{"formula": "Pnma MoO3(100) on P-4m2 CdZnTe2(100) [zincblende (110)]", "xc": "r²SCAN+rVV10 with HSE06 band edges", "valence-band offset (MoO3 minus CdZnTe2) [eV]": -3.13, "conduction-band offset (MoO3 minus CdZnTe2) [eV]": -1.46}
{"formula": "Ba–a-Al2O3 interface", "xc": "r²SCAN", "remark": "a learned potential made the glass", "work function of the separated electrode [eV]": 2.331}
{"formula": "AlWO4 (20-1)/BeTe (110) stack", "xc": "r²SCAN+rVV10 with HSE06 band edges", "valence-band offset (AlWO4 minus BeTe) [eV]": -1.98, "conduction-band offset (AlWO4 minus BeTe) [eV]": -2.04}
{"formula": "ScCu2Ga/GaN (0001) metal-semiconductor junction", "xc": "r²SCAN with HSE06 band edges", "remark": "this method failed its lab check", "electron Schottky barrier [eV]": 1.25, "hole Schottky barrier [eV]": 1.90}